First-principles data

[LAK on r2SCAN geometries] a-InGaZnO (In:Ga:Zn = 2:2:1), In atom (bonded to 6 O at 2.11 to 2.35 Å), quenched sample no. 3, free of defects (remark: such values missed their lab check, which had only other elements; a learned potential made the glass): ¹¹⁵In quadrupole coupling C_Q (eQV_zz/h) = 175 MHz
[HSE06 on r2SCAN geometries] amorphous In-Ga-Zn oxide (In:Ga:Zn = 1:3:2), In atom (with a share of the trapped electrons; neighbours O at 2.27, 2.31, 2.38 and 2.49 Å; nearest metal Ga at 2.88 Å; 3.28 Å from the defect) at an O vacancy holding one H (charge -1; as H on metal; the missing O was bonded to 3 Ga and 1 Zn; nearest metals Ga at 2.0 Å, Ga at 2.2 Å, Ga at 2.4 Å, Zn at 2.4 Å and Ga at 3.0 Å) (remark: such values missed their lab check, which had only other elements; a learned potential made the glass; it may ionize in a larger cell; metals trap two of the electrons, and in HSE06 such forms are almost never as stable as charge +1; includes a lasting rearrangement of the glass; the sign means little, as η is near 1): ¹¹⁵In quadrupole coupling C_Q (eQV_zz/h) = 167 MHz, EFG asymmetry parameter η = 0.86
[r2SCAN with semicore states] low-density amorphous InGaZnO4 (4.75 g/cm³), In atom (bonded to 5 O at 2.01 to 2.34 Å), quenched sample no. 6, free of defects (remark: such values missed their lab check, which had only other elements; a learned potential made the glass): ¹¹⁵In quadrupole coupling C_Q (eQV_zz/h) = -234 MHz
[LAK on r2SCAN geometries] a-In2O3, In atom (bonded to 5 O; 2.75 Å from the defect) at interstitial H (charge +1; as a hydroxyl; nearest metals In at 2.7 Å, In at 2.8 Å, In at 3.1 Å, In at 3.2 Å and In at 3.2 Å) (remark: such values missed their lab check, which had only other elements; a learned potential made the glass; includes a lasting rearrangement of the glass): ¹¹⁵In quadrupole coupling C_Q (eQV_zz/h) = -205 MHz
[HSE06 on r2SCAN geometries] amorphous In-Ga-O with In:Ga = 1:2, In atom (with a share of the trapped electrons; neighbours O at 2.11, 2.17, 2.19, 2.24 and 2.27 Å; nearest metal In at 2.75 Å; 6.0 Å from the defect) at an O vacancy holding one H (charge -1; as H on metal; the missing O was bonded to 4 Ga; nearest metals Ga at 1.7 Å, Ga at 2.0 Å, Ga at 2.2 Å, Ga at 2.2 Å and Ga at 3.3 Å) (remark: such values missed their lab check, which had only other elements; a learned potential made the glass; it may ionize in a larger cell; metals trap two of the electrons, and in HSE06 such forms are almost never as stable as charge +1): ¹¹⁵In quadrupole coupling C_Q (eQV_zz/h) = 190 MHz, EFG asymmetry parameter η = 0.29
[LAK on r2SCAN geometries] amorphous In-Ga-Zn oxide (In:Ga:Zn = 10:1:1), In atom (bonded to 5 O at 2.04 to 2.17 Å), defect-free, quenched sample 2 (remark: such values missed their lab check, which had only other elements; a learned potential made the glass): ¹¹⁵In quadrupole coupling C_Q (eQV_zz/h) = 157 MHz
[HSE06 on r2SCAN geometries] a-InGaZnO (In:Ga:Zn = 4:2:3), In atom (bonded to 5 O at 2.05 to 2.25 Å) (the lower in coupling of 2 such), quenched sample no. 6, free of defects (remark: such values missed their lab check, which had only other elements; a learned potential made the glass): ¹¹⁵In quadrupole coupling C_Q (eQV_zz/h) = 147 MHz
[LAK on r2SCAN geometries] amorphous In-Ga-O with In:Ga = 3:1, In atom (bonded to 5 O; 3.95 Å from the defect) at interstitial H (charge -1; as H on metal; nearest metals In at 1.8 Å, In at 2.1 Å, In at 3.1 Å, In at 3.5 Å and In at 3.7 Å) (remark: such values missed their lab check, which had only other elements; a learned potential made the glass; usually not the lowest form at this charge): ¹¹⁵In quadrupole coupling C_Q (eQV_zz/h) = 234 MHz
[r2SCAN] a-InGaZnO (In:Ga:Zn = 2:1:2), In atom (bonded to 5 O at 2.03 to 2.19 Å), quenched sample no. 1, free of defects (remark: such values missed their lab check, which had only other elements; a learned potential made the glass): ¹¹⁵In quadrupole coupling C_Q (eQV_zz/h) = 144 MHz, EFG asymmetry parameter η = 0.85
[r2SCAN] a-InGaZnO (In:Ga:Zn = 5:1:3), In atom (bonded to 5 O; to 6 O without the defect; 2.35 Å from the defect) at an O vacancy (charge +2; the missing O was bonded to 2 In and 1 Zn; nearest metals Zn at 2.2 Å, In at 2.3 Å, In at 2.7 Å, Zn at 3.2 Å and In at 3.3 Å) (remark: such values missed their lab check, which had only other elements; a learned potential made the glass): ¹¹⁵In quadrupole coupling C_Q (eQV_zz/h) = 225 MHz, EFG asymmetry parameter η = 0.61
[r2SCAN] a-InGaZnO (In:Ga:Zn = 3:2:1), In atom (bonded to 6 O at 2.07 to 2.41 Å), quenched sample no. 2, free of defects (remark: such values missed their lab check, which had only other elements; a learned potential made the glass): ¹¹⁵In quadrupole coupling C_Q (eQV_zz/h) = 272 MHz, EFG asymmetry parameter η = 0.83
[HSE06 on r2SCAN geometries] a-InGaZnO (In:Ga:Zn = 1:2:1), In atom (bonded to 6 O at 2.06 to 2.42 Å), quenched sample no. 4, free of defects (remark: such values missed their lab check, which had only other elements; a learned potential made the glass): ¹¹⁵In quadrupole coupling C_Q (eQV_zz/h) = 215 MHz
[LAK on r2SCAN geometries] amorphous In-Zn-O with In:Zn = 5:1, In atom (bonded to 5 O; 3.94 Å from the defect) at interstitial H (charge +1; as a hydroxyl; nearest metals In at 2.4 Å, In at 2.5 Å, In at 2.6 Å, In at 2.8 Å and In at 3.3 Å) (remark: such values missed their lab check, which had only other elements; a learned potential made the glass): ¹¹⁵In quadrupole coupling C_Q (eQV_zz/h) = 83 MHz
[LAK on r2SCAN geometries] a-InGaZnO (In:Ga:Zn = 3:1:2), In atom (bonded to 5 O at 2.07 to 2.28 Å), quenched sample no. 7, free of defects (remark: such values missed their lab check, which had only other elements; a learned potential made the glass): ¹¹⁵In quadrupole coupling C_Q (eQV_zz/h) = -212 MHz
[LAK on r2SCAN geometries] a-InGaZnO (In:Ga:Zn = 2:1:1), In atom (bonded to 5 O at 2.07 to 2.20 Å), quenched sample no. 5, free of defects (remark: such values missed their lab check, which had only other elements; a learned potential made the glass): ¹¹⁵In quadrupole coupling C_Q (eQV_zz/h) = 167 MHz
[LAK on r2SCAN geometries] a-InGaZnO (In:Ga:Zn = 4:1:1), In atom (bonded to 5 O at 2.01 to 2.25 Å), quenched sample no. 1, free of defects (remark: such values missed their lab check, which had only other elements; a learned potential made the glass; the sign means little, as η is near 1): ¹¹⁵In quadrupole coupling C_Q (eQV_zz/h) = -326 MHz
[r2SCAN with semicore states] amorphous In-Ga-Zn oxide (In:Ga:Zn = 1:4:1), In atom (bonded to 6 O at 2.08 to 2.25 Å), defect-free, quenched sample 2 (remark: such values missed their lab check, which had only other elements; a learned potential made the glass): ¹¹⁵In quadrupole coupling C_Q (eQV_zz/h) = 162 MHz
[r2SCAN with semicore states] a-InGaZnO (In:Ga:Zn = 3:1:1), In atom (bonded to 5 O at 2.03 to 2.31 Å), quenched sample no. 1, free of defects (remark: such values missed their lab check, which had only other elements; a learned potential made the glass): ¹¹⁵In quadrupole coupling C_Q (eQV_zz/h) = -245 MHz
[r2SCAN] amorphous In-Ga-O with In:Ga = 2:1, In atom (bonded to 6 O; 2.78 Å from the defect) at interstitial H (charge -1; as a hydroxyl; nearest metals In at 2.4 Å, In at 2.6 Å, In at 2.7 Å, In at 2.8 Å and Ga at 3.1 Å) (remark: such values missed their lab check, which had only other elements; a learned potential made the glass; metals trap two of the electrons, and in HSE06 such forms are almost never as stable as charge +1): ¹¹⁵In quadrupole coupling C_Q (eQV_zz/h) = 229 MHz, EFG asymmetry parameter η = 0.41
[LAK on r2SCAN geometries] a-InGaZnO (In:Ga:Zn = 1:1:4), In atom (bonded to 6 O at 2.08 to 2.36 Å), quenched sample no. 4, free of defects (remark: such values missed their lab check, which had only other elements; a learned potential made the glass; the sign means little, as η is near 1): ¹¹⁵In quadrupole coupling C_Q (eQV_zz/h) = -240 MHz
[r2SCAN] amorphous In-Ga-Zn oxide (In:Ga:Zn = 5:1:6), In atom (with a share of the trapped electrons; neighbours O at 2.17, 2.18, 2.21 and 2.52 Å; nearest metal Zn at 2.73 Å; 3.26 Å from the defect) at interstitial H (charge -1; as a hydroxyl; nearest metals Zn at 2.3 Å, In at 2.6 Å, In at 2.8 Å, Zn at 2.9 Å and In at 2.9 Å) (remark: such values missed their lab check, which had only other elements; a learned potential made the glass; it may ionize in a larger cell; metals trap two of the electrons, and in HSE06 such forms are almost never as stable as charge +1): ¹¹⁵In quadrupole coupling C_Q (eQV_zz/h) = -316 MHz, EFG asymmetry parameter η = 0.20
[r2SCAN] amorphous In-Zn-O with In:Zn = 1:1, In atom (bonded to 6 O at 2.12 to 2.45 Å), quenched sample no. 1, free of defects (remark: such values missed their lab check, which had only other elements; a learned potential made the glass): ¹¹⁵In quadrupole coupling C_Q (eQV_zz/h) = 123 MHz, EFG asymmetry parameter η = 0.85
[HSE06 on r2SCAN geometries] amorphous In-Zn-O with In:Zn = 2:1, In atom (bonded to 4 O; 3.57 Å from the defect) at an O vacancy holding one H (charge +1; as H on metal; the missing O was bonded to 3 In; nearest metals In at 2.0 Å, In at 2.1 Å, In at 2.8 Å, In at 3.3 Å and In at 3.7 Å) (remark: such values missed their lab check, which had only other elements; a learned potential made the glass): ¹¹⁵In quadrupole coupling C_Q (eQV_zz/h) = -296 MHz